Computed values

KLiTe (P4/nmm) was studied in DFT (r2SCAN), where its lattice thermal conductivity along the a axis at 300 K from the Boltzmann transport equation with r2SCAN equals 2.82 W/m·K, its lattice thermal cond. κ_latt ∥ b (T = 300 K, r2SCAN, Boltzmann eq.) equals 2.82 W/m·K, its phonon thermal conductivity along the c axis at 300 K from r2SCAN Boltzmann transport calculations equals 1.47 W/m·K, its Λ_50 at 300 K (phonon BTE, r2SCAN) equals 17.1 nm, its lattice contribution to the thermal conductivity at 300 K (directional average, single isotope per element, r2SCAN + BTE) equals 2.46 W/m·K and its four-phonon contribution to the total scattering rate of heat-carrying phonons at 300 K (r2SCAN) equals 17.3 %.
Within r2SCANh, of the electrons alone, at long wavelengths, CdRh2O4 (Fd-3m) is found to have a refractive index anisotropy (Δn) of 0.000 and a refractive index (RI) of 2.504.
Within DFT (r2SCAN), La2B3C2 (Cmmm) is found to have a computed VBM–CBM gap of 0.00 eV.
rhombohedral intermetallic Rh₃Cu (R3̄m, No. 166) was studied in DFT (r2SCAN), where its G-modulus equals 123 GPa and its elastic modulus equals 316 GPa.
AgCuCdSiSe4 (I-4) was studied in r2SCAN, of the electrons alone, at long wavelengths, where its refractive index anisotropy (Δn) equals 0.000 and its refractive index (RI) equals 2.844.
Within Ziman's formula (on r2SCAN's electron-phonon coupling, with PBEsol's spin-orbit correction), cubic ScHf₆N₈ (scandium hafnium nitride) (Fm3̄m, No. 225) is found to have a temperature coefficient of resistivity (TCR) due to electron-phonon scattering at 300 K of 0.448 % per K.
rhombohedral SmThN₂ (samarium thorium nitride) (R3̄m, No. 166) was studied in r2SCAN+rVV10, where its E_form equals -1.83 eV atom⁻¹.
Within hybrid DFT (HSE06), CdGa4P4S (R3m) is found to have an E_form of -0.55 eV atom⁻¹.
monoclinic Te₂O₅ (P2₁, No. 4) (temperature: 300, mass of: O, mass: 127.6) was studied in Boltzmann equation in r2SCAN, with O's mass set to 127.6, where its relative coherence contribution to the lattice thermal conductivity at 300 K (BTE, r2SCAN, one element's mass changed) equals 6.78 %, its r2SCAN BTE 4ph share of heat-carrying phonon scattering at T = 300 K with mass substitution on one element equals 8.8 %, its Λ_50 at 300 K (phonon BTE, r2SCAN, mass of one element changed) equals 12.8 nm, its κ_ph,a (300 K, r2SCAN BTE, modified mass for one atomic species) equals 3.57 W/m·K, its b-axis lattice thermal conductivity at 300 K (BTE, r2SCAN) with the atomic mass of one element changed equals 4.27 W/m·K and its c-axis lattice thermal conductivity at 300 K from the Boltzmann transport equation in r2SCAN with the atomic mass of one element altered equals 1.66 W/m·K.
Within perturbation theory (r2SCAN), orthorhombic Sr₃P₄ (strontium phosphide) (Fdd2, No. 43) (temperature: 900, bands: hse06, carriers: holes, doping: 19) is found to have an electronic dielectric constant supplied to AMSET of 8.2.
Within Boltzmann equation in r2SCAN, LiCrGeO4 (P4122) (temperature: 300) (remark: without scattering by spins) is found to have an average lattice thermal conductivity at 300 K (r2SCAN) of 26.64 W/m·K, a minimum principal component of κ_ph(300 K) from the BTE at the r²SCAN level of 26.61 W/m·K and a ratio of κ_L in the most conductive direction to that in the least conductive at 300 K (Boltzmann transport, r²SCAN) of 1.00.
Within r2SCAN+D4, tetragonal ZrGeSb (P4/nmm, No. 129) is found to have a total magnetic moment per atom of 0.00 Bohr magnetons per atom.